Q: What does DFT (LDA) give for intermetallic Mg2RhIn in Cmcm (shear strain of +1.2% between the [001] and [010] directions)?
A: The density of states within about 0.2 eV of the Fermi level is 0.438 states/eV per atom.

Task: estimate the WC result for ordered CuS0.8Te0.2 in I-4.
Answer: density of states within about 0.2 eV of the Fermi level 0.780 states/eV per atom